Relaxed structures from a DFT study of one impact of a neutral 50 eV Ar atom on fluorinated monoclinic HfO2(-111), with 18.3 F per nm², after 4.6 exchanges per nm² of O for 2 F; incident along the normal, on a line that passes 0.85 Å from F 2.1 Å below the top and 1.61 Å from Hf 2.9 Å below the top

They can include metastable forms, forms that only their symmetry keeps from distorting, and reference structures, such as a clean host or a free molecule. Many lattices were held, and may come from another functional. Learned potentials proposed many of the starting structures, and made any amorphous part.

A slab after an impact (60 F, 36 Hf and 42 O atoms), relaxed in r2SCAN with the first 45 atoms held:
138
Lattice="11.8704 0 0 -4.9449 11.0328 0 0 0 27.2" pbc="T T F"
F 9.338 1.95 2.002
F 3.736 5.632 2
F -1.868 9.308 2
F 6.496 1.331 2.55
F 0.893 5.012 2.549
F 7.156 8.689 2.55
F 2.478 2.904 2.79
F 8.741 6.584 2.793
F 3.136 10.257 2.793
F -0.059 2.375 2.91
F 6.208 6.051 2.912
F 0.603 9.726 2.913
F 7.902 3.656 3.112
F 2.297 7.333 3.113
F -3.308 11.009 3.113
F 10.588 0.273 3.436
F 4.982 3.952 3.436
F -0.624 7.63 3.437
O 4.238 0.622 3.831
Hf 9.644 2.478 3.787
O -1.368 4.301 3.831
Hf 4.039 6.155 3.787
O 4.898 7.978 3.832
Hf -1.566 9.832 3.787
Hf 6.326 0.195 4.047
Hf 0.721 3.875 4.045
Hf 6.986 7.552 4.046
Hf 3.796 2.488 4.232
Hf -1.809 6.166 4.234
Hf 4.457 9.844 4.233
F 8.348 0.873 4.5
F 2.743 4.551 4.499
F -2.862 8.229 4.502
Hf 0.484 0.349 4.714
Hf 6.749 4.027 4.713
Hf 1.143 7.705 4.713
F 1.806 2.053 4.871
O 5.873 2.157 4.941
F 8.072 5.729 4.874
O 0.267 5.835 4.941
F 2.467 9.407 4.875
O 6.533 9.512 4.942
O -0.677 2.062 5.205
O 5.588 5.74 5.205
O -0.017 9.419 5.206
O 2.884 6.905 5.439
O 8.507 3.225 5.471
O -2.702 10.599 5.475
O 3.774 2.848 6.21
O -1.785 6.585 6.175
O 4.458 10.262 6.181
O 0.997 3.842 6.486
O 7.25 7.532 6.483
O 6.595 0.213 6.558
O 0.195 0.267 6.782
O 6.484 3.939 6.818
O 0.863 7.602 6.81
Hf 6.158 9.293 7.048
Hf 5.479 1.998 7.141
Hf -0.096 5.623 7.053
Hf -0.299 2.268 7.264
O -1.377 4.08 7.301
Hf 5.955 5.963 7.347
O 4.861 7.758 7.272
Hf 0.369 9.65 7.304
O 4.216 0.421 7.4
Hf 8.54 3.5 7.538
O 3.981 5.335 7.508
Hf 2.919 7.141 7.498
Hf -2.706 10.861 7.52
O 9.645 1.665 7.593
O -1.553 9.05 7.571
Hf 8.316 0.117 7.805
Hf 2.721 3.755 7.815
Hf -2.873 7.522 7.753
O 8.092 5.541 8.008
O 2.435 9.178 8.045
O 1.676 1.82 8.171
O -3.974 9.306 8.2
O 1.59 5.566 8.335
O 7.252 1.989 8.361
F -1.156 6.499 8.564
F 5.061 10.136 8.575
O 4.482 2.965 8.696
F -0.378 2.69 9.349
O 5.991 6.161 9.357
F 0.445 9.85 9.353
O 3.28 7.24 9.563
F -2.379 10.803 9.625
O 8.829 3.67 9.698
O -3.237 7.451 9.803
O 2.86 11.031 9.83
F 0.145 0.088 9.854
O 2.328 3.672 9.956
Hf 7.862 5.595 10.125
F 0.834 7.462 10.105
Hf 2.276 9.044 10.222
F 6.298 8.564 10.332
F 5.634 1.563 10.487
Hf 1.277 1.688 10.484
F 6.475 3.803 10.545
F -0.081 4.949 10.485
Hf 1.949 5.723 10.541
Hf 7.689 1.906 10.575
Hf 4.37 3.292 10.681
Hf -3.683 9.333 10.686
F 9.712 1.554 10.854
O 3.971 5.226 11.076
Hf 4.902 7.119 11.076
F 4.09 9.121 11.1
F 3.153 1.807 11.308
Hf -1.445 3.55 11.286
F 9.411 5.434 11.449
F -1.713 9.163 11.514
F 6.745 6.176 11.699
F 1.426 0.089 11.817
O 0.176 2.538 11.767
F 2.599 7.347 11.788
F 1.174 9.497 11.862
F 8.563 3.137 12.164
F 7.12 1.089 12.38
F 7.762 8.636 12.383
F 1.389 5.306 12.463
F -0.688 7.174 12.613
F 5.086 2.884 12.657
F 4.289 0.149 12.793
F 4.944 7.332 12.949
F -1.013 4.378 13.174
Hf -0.464 9.172 13.191
Hf 5.643 1.343 13.953
Hf 0.072 5.862 14.109
F 0.701 7.824 14.366
F 0.896 10.386 14.379
F -1.773 9.229 14.522
F 7.079 2.018 14.962
F 4.256 1.746 15.151
F 1.405 5.069 15.168
F -1.324 6.064 15.346
